DFT results

borophosphosilicate glass with three B and two P to 14 Si (modelled as Si28B6P4O75), reaction P-O + CH3OH → P-OCH3 + H-O of one molecule with one P-O bond, at one 1.57 Å bond picked for a low product, with the attacked P bonded to 4 O, and the leaving O to 1 P and 1 Si at an angle of 151° to the bond, before the molecule comes by r2SCAN+rVV10 (remark: the glass is a bond-switching model) => Bader atomic charge Q of the attacked phosphorus centre 3.77 e, atoms-in-molecules (AIM) net charge of the leaving oxygen -1.60 e
phosphosilicate glass (PSG) with P:Si = 1:8 (Si32P4O74 model), reaction P=O + H2 → P(H)-OH of one molecule with one P=O bond, at one 1.45 Å bond picked for a low transition state, with the attacked P bonded to 4 O, and the double bond's O to 1 P, at the transition state by r2SCAN+rVV10 (remark: the glass is a bond-switching model; other bonds change too; the highest of 2 saddles; a higher saddle may lie on the way) => Bader atomic charge Q of the attacked phosphorus centre 3.80 e, QTAIM charge of the double-bond oxygen atom -1.40 e, QTAIM charge of the molecule's attacking H atom -0.56 e, atoms-in-molecules (AIM) net charge of the transferred hydrogen 0.49 e